hexagonal CdS(10-10) on rhombohedral CaGa2As2(11-20) was studied in r²SCAN+rVV10 with HSE06 band edges, where its VBO (film − the substrate) equals -2.61 eV and its CBO (film − the substrate) equals -0.82 eV.
C49-TiSi2 on Cd2SeTe(001) was studied in DFT (r2SCAN), where its interface energy equals 0.38 J/m^2.
bcc W(111) deposited on trigonal ZrSe2(0001) was studied in r²SCAN+rVV10 with HSE06 band edges (remark: this method failed a lab check: a barrier's change between two metals on one substrate), where its φBn equals 0.15 eV and its φBp equals 0.69 eV.
Within HSE06+SOC, the junction between Al0.875In0.125As and AlSb0.875As0.125, coherently strained to (001)-oriented InP is found to have a CBO (second layer − the first layer) of 0.215 eV, a VBO (first layer − the second layer) of -0.718 eV, a calculated band gap of the first layer of 1.679 eV and a calculated band gap of the second layer of 1.176 eV.